Computed values

optB88-vdW//rev-vdW-DF2 predicts that the surface reaction CH(a) → C(a) + H(a) on the Rh(100) facet (remark: the same calculation in rev-vdW-DF2 missed its lab check) has a transition-state energy relative to the adsorbed reactant of 0.74 eV.

rev-vdW-DF2 predicts that the reaction Ir(EtCp)(cod)* → Ir(cod)* + (EtCp)* on Ir(211) (cod: 1,5-cyclooctadiene) (remark: this method missed its lab check; an adsorbate's ring lies on the surface, and has nearly left its metal) has a transition-state energy relative to the adsorbed reactant of 0.54 eV.

rev-vdW-DF2 gives H2O* → OH* + H* on Mo(110) precovered with 6.2 I/nm² (slab area 1.12 × 10⁻¹⁴ cm² per cell) (remark: this method missed its lab check on clean surfaces' barriers) a transition-state energy relative to the adsorbed reactant of 0.62 eV, a reverse barrier referenced to the products adsorbed separately of 1.73 eV and a difference in gas-referenced transition-state energy between the covered and clean surfaces (covered − clean) of 0.43 eV.

RPBE//rev-vdW-DF2 predicts that the reaction chd* → cyclo[CH2CHCHCHCHCH]* + H* on Ru(0001) precovered with 2.9 tmm per nm² (1.02 nm² cell, chd: 1,3-cyclohexadiene, tmm: trimethylenemethane) (remark: the reactant is unbound in this method, so this means little) has a transition-state energy relative to the adsorbed reactant of 3.34 eV.